Calculated properties

At the r²SCAN+rVV10 level, Rb₃La₂AcSe₆ [C2/m] shows a volume of 34 Å³/atom.

At the r²SCAN level, MnGa [C2/m] shows a volume of 14 Å³/atom.

At the r²SCAN level, V₂Ni₉As [P4/mmm] shows a volume of 11 Å³/atom.

At the r²SCAN level, SrPdSn₂ [R-3m] shows a volume of 27 Å³/atom.